Calculated properties

| Formula | Symmetry | Method | Remark | Electronic heat conductivity λ$_e$ at 300 K by the Wiedemann–Franz–Lorenz law [W/m-K] | K/G | Longitudinal wave velocity [km/s] | Transverse speed of sound [km/s] | Mean sound velocity v$_m$ [km/s] | Debye temperature [K] | Minimum lattice thermal conductivity [W/m-K] |
|---|---|---|---|---|---|---|---|---|---|---|
| La2NiPt3Si4 | P-4m2 | r2SCAN | metallic, and in good metals electrons carry most of the heat | 15 | 2.48 | 4.85 | 2.48 | 2.78 | 317 | 0.80 |